## bixbyite In₂O₃ (Ia3̄, cubic), Li interstitial defect, q = +1
r²SCAN results
distance from Li to O (the 2 nearest O): 1.82 Å
stretching force constant between Li and O (the 2 nearest O): 4.6 eV/Å²
distance from Li to O (the 3rd to 4th nearest O): 2.06 Å
stretching force constant between Li and O (the 3rd to 4th nearest O): 0.4 eV/Å²
distance from Li to In (the nearest In): 2.54 Å
stretching force constant between Li and In (the nearest In): 3.4 eV/Å²

## beta-Ga₂O₃ (C2/m, monoclinic), Li interstitial defect, q = +1
GGA-PBEsol results
distance from Li to O (the nearest O): 1.75 Å
stretching force constant between Li and O (the nearest O): 7.3 eV/Å²
distance from Li to O (the 2nd to 3rd nearest O): 1.85 Å
stretching force constant between Li and O (the 2nd to 3rd nearest O): 3.8 eV/Å²
distance from Li to O (the 4th nearest O): 2.27 Å
stretching force constant between Li and O (the 4th nearest O): -1.0 eV/Å²

## ZnO, Li interstitial defect, q = +1
GGA-PBEsol results
distance from Li to O (the 3 nearest O): 1.92 Å
stretching force constant between Li and O (the 3 nearest O): 2.1 eV/Å²
distance from Li to Zn (the 3 nearest Zn): 2.40 Å
stretching force constant between Li and Zn (the 3 nearest Zn): 2.8 eV/Å²
distance from Li to Zn (the 4th to 6th nearest Zn): 2.46 Å
stretching force constant between Li and Zn (the 4th to 6th nearest Zn): 2.3 eV/Å²